We ran PET-OMat-S (machine-learned potential) on monoclinic RbInBr4 (No. 14) and found that its volume per atom is 37 A^3/atom. We ran GGA-PBEsol on tetragonal CaB12Si (No. 123) and found that its theoretical density is 2.345 g/cm^3, its mean nearest-neighbour (NN) spacing is 1.853 Å, its lattice parameter a is 4.123 Å, its c-axis length is 8.243 Å and its mean distance between the calcium site and the 24 closest atoms is 3.033 Å. When tetragonal BAlN2 (No. 115) (biaxially strained by -1.5% in the (001) plane, cell otherwise fixed) is calculated with DFT-LDA (remark: doubtful), the directionally averaged hole effective mass (harmonic mean) is 0.758 mₑ. We ran GGA-PBEsol on HfZnO3 (R32) (+1.5% uniaxial strain along [0001]) and found that its calculated min. direct gap is 3.558 eV. When rhombohedral ordered AlSe0.5S0.5 (No. 160) (biaxially strained by +1.2% in the (0001) plane) is calculated with PBE+D3(BJ), the (0001) out-of-plane strain is -0.647 %. When orthorhombic Na3Cu3NAs (No. 47) is calculated with GGA-PBE, the theoretical density is 2.683 g/cm^3, the mean nearest-neighbour (NN) spacing is 2.244 Å, the lattice parameter a is 4.952 Å, the cell length b is 5.363 Å, the c-axis length is 8.124 Å and the mean distance between the sodium site and the 2 closest atoms is 2.613 Å. We ran DFT-LDA on monoclinic sodium indium tungstate (No. 13) (ordered P2/c structure with 0% unlike-atom pairs) and found that its formation energy per atom is -2.4 eV/atom. We ran GGA-PBEsol on orthorhombic NaFeMnO4 (No. 74) ([001] axis strained by +1.5%, remaining dimensions unchanged) and found that its density of states within about 0.4 eV of the Fermi energy is 0.338 states/eV per atom, its spin polarization around the Fermi energy is -10.71 % and its largest atomic spin magnetic moment is 3.841 Bohr magnetons. When inverse perovskite LiSrH3 (Pm-3m) is calculated with DFT-LDA, the calculated bandgap is 1.5 eV. When B2 ruthenium monosilicide is calculated with GGA-PBE, the longitudinal sound velocity vl (polycrystalline) is 6.807 km/s, the transverse wave speed cT in a polycrystalline solid is 3.501 km/s and the Debye temperature from elastic wave velocities is 500.8 K. When trigonal SrMg2P2 (No. 164) is calculated with GGA-PBE, the modulus of rigidity (Hill average) is 40.98 GPa, the Young's modulus E in the Hill approximation is 98.30 GPa, the elastic modulus C11 is 109.9 GPa, the elastic modulus C12 is 32.16 GPa and the elastic modulus C13 is 26.99 GPa. Experimentally, SiC (6H, P63mc) has a hole mass of 1 m_e (p-type, Hall measurements). We ran GLLB-SC on 6H-silicon carbide (No. 186) (under uniaxial strain of -0.5% in the [11-20] direction) and found that its directionally averaged hole effective mass (harmonic mean) is 0.581 mₑ. We ran GLLB-SC on rhombohedral scandium aluminate (No. 161) (biaxially strained by +3% in the (0001) plane) and found that its directionally averaged hole effective mass (harmonic mean) is 1.072 mₑ. We ran MACE-MPA-0 (machine-learned potential) on tetragonal NbMo4 (No. 139) and found that its elastic modulus C11 is 275.7 GPa, its elastic modulus C12 is 191.0 GPa, its elastic modulus C13 is 123.3 GPa, its elastic modulus C33 is 389.6 GPa and its elastic modulus C44 is 33.55 GPa. We ran optB88-vdW on B2 MgSc and found that its volume per atom is 23 A^3/atom. We ran r²SCAN on InGa3Sb4 (Amm2) and found that its formation energy per atom is -0.2 eV/atom.